DFT results

compound & space group & case & theory & remark & lowest resonant phonon-scattering frequency, sharp or broad, from the scattering phase shifts [THz] \\
\hline
cubic BN & - & Co-on-B substitution (Co_B), q = -1, 3 unpaired spins & HSE06 (partly with r²SCAN force constants) + T-matrix & not checked against measurements; the defect's scattering is probably a little low; a charged defect's resonance can depend on the cell's size; leaves out scattering by the defect's spin or reorientation & 7.3 \\
wurtzite GaN & P63mc, hexagonal & La-on-Ga substitution (La_Ga), charge-neutral & r²SCAN + T-matrix & not checked against measurements & 2.6 \\
ZnInGaO4 & R3m, rhombohedral & V_In, ordered cell, defect charge -3 & r²SCAN + T-matrix & not checked against measurements; the defect's scattering is probably a little low; a charged defect's resonance can depend on the cell's size; the real, disordered material conducts heat much less well; a lower structure may have been missed; this charge state may not be the stable one & 3.0 \\
C & Fd-3m & Nb on C's site, charge +1, Nb relaxed off the site & HSE06 (partly with r²SCAN force constants) + T-matrix & not checked against measurements; from a small supercell, whose images affect the defect strongly & 7.2 \\
3C-SiC & F-43m & Na on Si's site, neutral, 3 unpaired electrons & PBEsol (partly with r²SCAN force constants) + T-matrix & not checked against measurements; leaves out scattering by the defect's spin or reorientation; the change in the bonds probably reaches beyond the atoms calculated; from a small supercell, whose images affect the defect strongly & 5.1 \\
cubic BP & - & Sn-on-P substitution (Sn_P), defect charge of -1 & PBEsol (partly with r²SCAN force constants) + T-matrix & not checked against measurements & 4.2 \\
wurtzite AlN & - & interstitial Ta (Ta_i), defect charge of +5 & r²SCAN + T-matrix & not checked against measurements; the defect's scattering is probably a little low; a charged defect's resonance can depend on the cell's size & 2.7 \\
zinc-blende BAs & - & Na-on-B substitution (Na_B), relaxed off-site Na, interstitial–vacancy-like configuration, defect charge -2 & PBEsol (partly with r²SCAN force constants) + T-matrix & not checked against measurements; from a small supercell, whose images affect the defect strongly; rough, as a distortion around the defect is nearly unstable & 2.0 \\
periclase (MgO) & - & P-on-Mg substitution (P_Mg), defect charge of +1 & PBEsol (partly with r²SCAN force constants) + T-matrix & not checked against measurements; the defect's scattering is probably a little low; a charged defect's resonance can depend on the cell's size & 6.3 \\
corundum-type Ga2O3 & - & W-on-Ga substitution (W_Ga), defect charge of +3 & r²SCAN + T-matrix & not checked against measurements; the defect's scattering is probably a little low; a charged defect's resonance can depend on the cell's size & 2.8 \\
wurtzite ZnO & P63mc & As on O's site, charge -1 & PBEsol (partly with r²SCAN force constants) + T-matrix & not checked against measurements; the defect's scattering is probably a little low; a charged defect's resonance can depend on the cell's size & 1.9 \\
alpha-Al2O3 & - & F-on-O substitution (F_O), relaxed off-site F, interstitial–vacancy-like configuration, defect charge -1 & HSE06 (partly with r²SCAN force constants) + T-matrix & not checked against measurements; the defect's scattering is probably a little low; a charged defect's resonance can depend on the cell's size & 3.0 \\
wurtzite BeO & P63mc, hexagonal & H-on-O substitution (H_O), relaxed off-site H, interstitial–vacancy-like configuration, defect charge -1 & r²SCAN + T-matrix & not checked against measurements; the defect's scattering is probably a little low; a charged defect's resonance can depend on the cell's size & 7.3 \\
zinc-blende InP & F-43m & Sn on P's site, charge -1 & r²SCAN + T-matrix & not checked against measurements; the defect's scattering is probably a little low; a charged defect's resonance can depend on the cell's size & 1.5 \\
cassiterite (SnO2) & - & interstitial Li (Li_i), defect charge of +1 & PBEsol (partly with r²SCAN force constants) + T-matrix & not checked against measurements; the defect's scattering is probably a little low; a charged defect's resonance can depend on the cell's size & 2.3 \\
diamond-cubic Ge & Fd-3m, cubic & substitutional Si atom (Si_Ge), charge-neutral & PBEsol (partly with r²SCAN force constants) + T-matrix & not checked against measurements; the host's gap nearly or wholly closes in this functional & 3.3 \\
beta-Si3N4 & - & Zr-on-Si substitution (Zr_Si), charge-neutral & HSE06 (partly with r²SCAN force constants) + T-matrix & not checked against measurements; this method makes the pure crystal's conductivity far too high & 4.0 \\
zinc-blende AlAs & F-43m & In on Al's site, neutral & r²SCAN + T-matrix & not checked against measurements & 2.1 \\